Calculated properties

[r²SCAN+rVV10] Ca3Zr2O7 [Cmcm], (511) surface plane: E_surf = 1.42 J m⁻²
[r2SCAN meta-GGA] Ti6In2N [P4/mmm], (100) surface plane: E_surf = 1.74 J m⁻²
[r2SCAN meta-GGA] Zr2Ni7 [C2/m], (001) surface plane, spin-paired calculation: E_surf = 2.38 J m⁻²
[r²SCAN+rVV10] CuCd2InS4 [I-42m], (101) surface plane: E_surf = 0.66 J m⁻²
[r²SCAN+rVV10] Cu2MgO3 [Pmmn], (021) surface: E_surf = 1.14 J m⁻²
[r2SCAN meta-GGA] HfZrO [P21/c], (11-1) surface: E_surf = 2.11 J m⁻²
[r2SCAN meta-GGA] RuSi26C27 [F-43m], (100) surface plane (remark: may be polar): E_surf = 3.67 J m⁻²
[r2SCAN meta-GGA] Lu8Y7TiO18(O2)7 [P1], (10-1) surface plane (remark: perhaps lowered by a distortion): E_surf = 1.18 J m⁻²